PBEsol gives rhombohedral As2 Li4 Zn1 (#166) a harmonic mean of the directional hole effective masses of 0.534 m₀, a Hill shear modulus of 12.70 GPa, a Hill Young's modulus EH of 33.51 GPa, an elastic stiffness constant C11 of 67.65 GPa and an elastic stiffness constant C12 of 9.83 GPa. r2SCAN predicts that rhombohedral Cd1 S3 Te2 Zn4 (#160) has a harmonic mean of the directional hole effective masses of 0.303 m₀. PBEsol gives orthorhombic Os1 P4 (#20) a harmonic mean of the directional hole effective masses of 0.338 m₀, a Hill shear modulus of 117.0 GPa, a Hill Young's modulus EH of 287.0 GPa, a Poisson's ratio (Voigt–Reuss–Hill average) of 0.227 and a speed of sound (longitudinal, polycrystalline) of 6.992 km/s. WC predicts that Zn3SeTe2 (P63mc) has a harmonic mean of the directional hole effective masses of 0.208 m₀. PBEsol+D3 predicts that tetragonal Al4 As1 Sb3 (#121) has a harmonic mean of the directional hole effective masses of 0.189 m₀. PBEsol predicts that trigonal Ag1 F6 K1 Si1 (#149) (remark: doubtful) has a harmonic mean of the directional hole effective masses of 7.924 m₀. LDA gives ZnCdN4F4 (C2/m) (remark: doubtful) a harmonic mean of the directional hole effective masses of 3.492 m₀. PBEsol predicts that Tl2In2Br5Cl (P1) (remark: doubtful) has a harmonic mean of the directional hole effective masses of 0.905 m₀. LDA predicts that monoclinic Br1 I2 In1 Sn1 (#8) (remark: doubtful: it relaxed to a cell whose proportions differ from the given one's by over 8%) has a harmonic mean of the directional hole effective masses of 0.317 m₀. mBJ gives Na7LiO4 (P-43m) (remark: doubtful) a harmonic mean of the directional hole effective masses of 3.617 m₀. r2SCAN predicts that monoclinic Cu4 K1 Rb1 Te4 Tl2 (#12) has a harmonic mean of the directional hole effective masses of 0.356 m₀, a Hill shear modulus of 18.73 GPa, a Hill Young's modulus EH of 47.67 GPa, a Poisson's ratio (Voigt–Reuss–Hill average) of 0.273 and a speed of sound (longitudinal, polycrystalline) of 3.103 km/s. r2SCAN gives orthorhombic Au1 In1 S1 Se1 (#24) (remark: doubtful: this method may have relaxed the cell to another structure than the given one) a harmonic mean of the directional hole effective masses of 1.409 m₀, a Hill shear modulus of 12.71 GPa and a Hill Young's modulus EH of 34.58 GPa. LDA predicts that triclinic As2 Br2 Hg3 (#2) has a harmonic mean of the directional hole effective masses of 0.205 m₀ and a highest zone-center phonon frequency of the computed cell of 235.7 cm⁻¹. PBEsol predicts that Ga2AlPSb2 (Imm2) (remark: doubtful: the gap is so narrow that the bands may be inverted) has a harmonic mean of the directional hole effective masses of 0.083 m₀. TPSS gives Rb2PtF4Cl2 (I4/mmm) (remark: doubtful) a harmonic mean of the directional hole effective masses of 2.322 m₀. PBEsol predicts that rhombohedral Al2 Ca1 O6 Ti1 (#148) (remark: doubtful) has a harmonic mean of the directional hole effective masses of 1.002 m₀. PBEsol gives hexagonal Al1 Li1 S2 (#194) a harmonic mean of the directional hole effective masses of 0.787 m₀. r2SCAN gives BeCd3SeTe3 (Cm) a harmonic mean of the directional hole effective masses of 0.312 m₀. PBEsol+U gives BeZnCd2SeTe3 (Amm2) a harmonic mean of the directional hole effective masses of 0.207 m₀, a Hill shear modulus of 21.01 GPa, a Hill Young's modulus EH of 55.36 GPa, a highest zone-center phonon frequency of the computed cell of 453.9 cm⁻¹, a Poisson's ratio (Voigt–Reuss–Hill average) of 0.317 and a speed of sound (longitudinal, polycrystalline) of 3.707 km/s. PBEsol gives trigonal Hg1 Mg5 S3 Se3 (#156) a harmonic mean of the directional hole effective masses of 0.423 m₀, a Hill shear modulus of 15.92 GPa, a Hill Young's modulus EH of 43.37 GPa, an elastic stiffness constant C11 of 80.01 GPa and an elastic stiffness constant C12 of 42.07 GPa. r2SCAN predicts that rhombohedral As1 H1 Mg2 (#166) (remark: doubtful) has a harmonic mean of the directional hole effective masses of 0.404 m₀. PBEsol predicts that tetragonal Ca4 Pb1 Te5 (#139) has a harmonic mean of the directional hole effective masses of 0.162 m₀, a Hill shear modulus of 24.86 GPa, a Hill Young's modulus EH of 62.19 GPa, an elastic stiffness constant C11 of 73.95 GPa and an elastic stiffness constant C12 of 38.64 GPa. r2SCAN gives monoclinic As1 Br3 I2 Sn4 (#12) a harmonic mean of the directional hole effective masses of 0.150 m₀, a highest zone-center phonon frequency of the computed cell of 159.0 cm⁻¹ and a ΔE_mix vs. C2/m Sn₄AsI₅ and C2/m Sn₄AsBr₅ of 1.873 meV/atom. r2SCAN gives monoclinic Br4 Cl2 In1 Sr2 Tl1 (#6) a harmonic mean of the directional hole effective masses of 2.318 m₀, a highest zone-center phonon frequency of the computed cell of 185.2 cm⁻¹ and a ΔE_mix vs. P21/m SrInClBr₂ and P21/m SrTlClBr₂ of -0.280 meV/atom.